CdGeO7SiSn in P1, #1, +1.2% uniaxial strain along [010]
functional: r²SCAN
electron effective mass: 0.32 m_e

magnesium cadmium calcium sulfide Mg2CdCaS4 in Cm, #8
functional: r²SCAN
electron effective mass: 0.28 m_e

Mo4SSe7 in P3m1, #156
functional: vdW-DF-C09
electron effective mass: 0.58 m_e

Zr3HfO8 in C2/c
functional: GGA-PBEsol
electron effective mass: 0.80 m_e

Sr2HfTiO6 in Amm2, -2.4% uniaxial strain along [100]
functional: GGA-PBEsol
remark: doubtful
electron effective mass: 2.24 m_e

Bi2ClO4Y in P4/mmm, #123
functional: GGA-PBEsol
electron effective mass: 0.23 m_e

indium zinc fluoride In2ZnF4 in I4/mmm, #139
functional: GGA-PBEsol
electron effective mass: 0.40 m_e

barium zirconium titanium oxide Ba2ZrTiO6 in Fm-3m, #225, +1.5% uniaxial strain along [110]
functional: AM05
remark: doubtful: the result may have an error that comes from the set-up or the analysis
electron effective mass: 0.58 m_e

cesium rubidium tin iodide CsRbSnI6 in F-43m, #216
functional: r²SCAN+D3(BJ)
remark: doubtful: the gap is so narrow that the bands may be inverted
electron effective mass: 0.21 m_e

neighborite (sodium magnesium fluoride)
functional: r²SCAN
electron effective mass: 0.55 m_e

GeO4Si in Imm2, #44
functional: r²SCAN
electron effective mass: 0.59 m_e

Ge5Si4Sn in Cm, #8
functional: GGA-PBEsol
remark: doubtful: the gap is so narrow that the bands may be inverted
electron effective mass: 0.24 m_e